First-principles data

Task: estimate the DFT-LDA result for a zinc-for-magnesium substitution in tetragonal Mg₂Hf₂Ti (space group I4/mmm) (1/10 substitution) (remark: doubtful: it includes the strain energy of another functional's geometry).
Answer: substitutional energy -0.10 eV

Task: estimate the B3LYP result for cinnabar-type mercury monoxide.
Answer: calculated widest gap in the density of states around EF 2.792 eV and calculated energy gap between occupied and unoccupied states 2.792 eV
Experiment gives HgO (montroydite, Pnma) a band gap of 1.9 eV.

Task: estimate the hybrid DFT (HSE06) result for a cobalt-for-iron substitution in orthorhombic ferric orthophosphate (space group C222₁) (1/4 substitution) (remark: not the ground state).
Answer: unit cell dimension a 7.405 Å, length of lattice vector b 7.435 Å, cell parameter along the c axis 7.183 Å, average bond length at the dopant site (4 nearest neighbors) 1.835 Å and ΔV_atom/V_atom -2.572 %

Q: What does PET-MAD-S 1.6 (machine-learned potential) give for tetragonal AgSn₅Sb₄ (space group I4/mmm)?
A: The lowest zone-centre optic mode frequency (negative when imaginary) is 14.91 1/cm.

Q: What does vdW-DF-C09 give for monoclinic LaPd₂Sn₂ (space group C2/m)?
A: The formation energy is -0.76 eV atom⁻¹.

Q: What does DFT (PBEsol) give for a silver-for-manganese substitution in orthorhombic SrCaMnSe₃ (space group Cmcm) (1/6 substitution) (remark: not the ground state)?
A: The total spin moment per cell is 24 μB and the largest atomic spin magnetic moment is 4.007 μB.

Task: estimate the DSH result for a neutral Mg vacancy in MgCd2ZnTe4 (space group Pmm2) (32-atom cell).
Answer: calculated energy gap between occupied and unoccupied states 0.000 eV

Task: estimate the vdW-DF-cx result for a neutral Li vacancy in Cs3Li3As2 (space group R-3m) (32-atom cell).
Answer: total spin moment per cell 1 μB and largest atomic spin magnetic moment 0.363 μB

Q: What does hybrid DFT (HSE06) give for a rhombohedral LaYS₂(112̄0) slab (space group R3̄m) (slab thickness = 3.9 Å)?
A: The calculated energy gap is 0.00 eV.

Task: estimate the DFT (PBEsol) result for rhombohedral BaSrSn₂F₁₂ (space group R3̄m).
Answer: Debye temperature from elastic wave velocities 269.7 K

Task: estimate the DFT (PBEsol) result for the (100) surface of CaZn2GaAl (space group Imm2) (8.1 Å film).
Answer: E_vac − EF 3.91 eV

Q: What does WC give for monoclinic YAu₃Ga₂ (space group C2/m)?
A: The near-Fermi-level density of states (DOS, window half-width ≈ 0.4 eV) is 0.353 states/eV per atom.

Task: estimate the HSE12s result for B substituting for N (site 2 of 2) in Ti4AuN3 (space group P63/mmc) (16.7% B).
Answer: near-Fermi-level density of states (DOS, window half-width ≈ 0.4 eV) 0.348 states/eV per atom

Q: What does WC give for the neutral scandium vacancy in tetragonal Sc₄AlN₅ (space group I4/m) (supercell size: 30 atoms)?
A: The calculated widest gap in the density of states around EF is 0.584 eV and the calculated energy gap between occupied and unoccupied states is 0.000 eV.

Q: What does DFT (PBEsol) give for Mn2FePtNi6Pd2 (space group P1)?
A: The magnetic moment is 1.21 Bohr magnetons per atom.

Task: estimate the DFT (PBEsol) result for Hf substituting for Sc in ScRhGe (space group Pnma) (1 in 8).
Answer: near-Fermi-level density of states (DOS, window half-width ≈ 0.4 eV) 0.498 states/eV per atom

Q: What does r2SCAN+SOC give for the neutral tantalum vacancy in trigonal Ti₆Ta₂Mo (space group P3̄) (supercell size: 27 atoms)?
A: The near-Fermi-level density of states (DOS, window half-width ≈ 0.4 eV) is 1.150 states/eV per atom.

Q: What does DFT (r2SCAN) give for TaRuPt4 (space group F-43m)?
A: The formation energy is -0.05 eV atom⁻¹.

Q: What does PET-MAD-S 1.6 (machine-learned potential) give for Ag5Se4 (space group I4/m)?
A: The Voigt–Reuss–Hill shear modulus is 8.33 GPa, the isotropic Young's modulus in the Voigt–Reuss–Hill (VRH) scheme is 23.62 GPa, the elastic stiffness c11 is 63.04 GPa, the elastic stiffness c12 is 37.13 GPa, the elastic stiffness c13 is 38.29 GPa and the elastic stiffness c33 is 73.56 GPa.

Task: estimate the HLE16 result for monoclinic Al₂SeS₂ (space group Cc).
Answer: orientationally averaged effective hole mass (harmonic average) 1.686 mₑ

Q: What does r2SCAN+rVV10 give for monoclinic CoTeI (space group C2/m)?
A: The conduction-band effective mass is 0.51 mₑ.

Task: estimate the DFT (PBEsol) result for a zinc-for-indium substitution in hexagonal InAl₂C (space group P6₃/mmc) (1/8 substitution).
Answer: substitutional energy 0.25 eV

Q: What does DFT (PBEsol) give for covellite copper(II) sulphide (space group P6₃/mmc)?
A: The near-Fermi-level density of states (DOS, window half-width ≈ 0.4 eV) is 0.330 states/eV per atom.

Task: estimate the HISS result for an orthorhombic In₄GaAsSb₄(100) slab (space group Imm2) (slab thickness = 9.0 Å).
Answer: ionization potential 5.12 eV